When NaAcTe2 in R-3m is calculated with r²SCAN+rVV10, the mass density is 5.77 g/cm3, the ΔE vs. competing phases is -18 meV per atom and the atomization energy per atom is 4.13 eV per atom.
We ran DFT-r2SCAN on orthorhombic TlPbLaF6 in Cmcm, no. 63 and found that its magnetic moment per atom is 0.00 μ_B/atom.
When a (1 1 6) slab of tetragonal LaRh2Si2 in I4/mmm, no. 139 is calculated with DFT-r2SCAN, the WF is 3.62 eV.
When rhombohedral NaBiO3 in R3c, no. 161 is calculated with DFT-HSE06, the magnetic moment per atom is 0.00 μ_B/atom.
When ZnThN2 in R-3m is calculated with HSE06+D3, the calculated lowest direct bandgap is 3.08 eV, the mass density is 7.62 g/cm3 and the ΔE vs. competing phases is 64 meV per atom.
We ran r²SCAN+rVV10 on CsRh2As2 in I4/mmm and found that its E_form is -0.72 eV per atom.
When HfO2: monoclinic HfO2 with 1 Ag, 2 N and 1 H added, and 3 O removed, structure fe21e2 is calculated with DFT-r2SCAN, the E − E_initial is -0.27 eV.
We ran DFT-HSE06 on monoclinic AlVO4 in C2/m, no. 12 and found that its calculated lowest direct bandgap is 3.91 eV.
We ran r²SCAN+rVV10 on monoclinic PbZrSi2O8 in C2/m, no. 12 and found that its mass density is 5.96 g/cm3, its ΔE vs. competing phases is 50 meV per atom and its atomization energy per atom is 6.17 eV per atom.
We ran r²SCAN+rVV10 on a (1 0 1) slab of tetragonal Ba2Sb in I4/mmm, no. 139 and found that its WF is 2.37 eV.
When InSBr in P21/m is calculated with r²SCAN+rVV10, the mass density is 4.77 g/cm3, the ΔE vs. competing phases is 27 meV per atom and the atomization energy per atom is 3.25 eV per atom.
When TaC/HfO2 (2.5 nm)/SiO2 (0.5 nm) with 3 N in the oxygen plane and 4 Re in the contact plane is calculated with VASP (PBE), the threshold voltage V_th is -0.132 V, the log₁₀ of the gate current density J_g is -3.82 A/cm² and the Φ_m,eff is 4.07 eV.
When a (0 1 1) slab of orthorhombic Th3Cu4Sn4 in Immm, no. 71 is calculated with DFT-r2SCAN (remark: on (011), nearest to Th), the energy of dissociatively adsorbed CH4 with adjacent fragments, using the r²SCAN functional is 0.25 eV.
We ran VASP (PBEsol) on a crystal of MoTe2 with niobium doping of 10^18.5 per cm³, thermally annealed at 475 °C following 800 °C growth at anion share 1 under hydrogen at 10^−1.5 bar and found that its base-10 logarithm of the hole concentration per cm³ is 18.37, its E_A − E_V is 0.0592 eV, its log10 concentration at the solubility limit (at./cm³) is 20.73 and its dopant supersaturation is -0.684 eV.
When LuAlO3 in R3c is calculated with r²SCAN+rVV10, the calculated lowest direct bandgap is 6.07 eV.
We ran HSE06 defect energies in mass-action equilibrium on CuScO2, doped with 10^20.7 cm⁻³ Mg, grown at 1100 °C with anion share 0.75 and copper share 1 and found that its base-10 logarithm of the hole concentration per cm³ is 20.03, its log10 concentration at the solubility limit (at./cm³) is 20.21 and its dopant supersaturation is 0.250 eV.